Calculated properties

| compound | case | functional | average dynamical charge of Ba, Born (transverse) [e] | average dynamical charge of Hf, Born (transverse) [e] | average dynamical charge of Zr, Born (transverse) [e] | average dynamical charge of W, Born (transverse) [e] | average dynamical charge of O, Born (transverse) [e] |
|---|---|---|---|---|---|---|---|
| Hf₀.₅Zr₀.₅O₂:(Ba,W) in the polar Pca2₁ phase, on 3.12% and 3.12% of cation sites respectively | stress-free, one quasi-random Hf15Zr15BaWO64 cell | r²SCAN+rVV10 | 2.93 | 5.28 | 5.34 | 6.67 | -2.64 |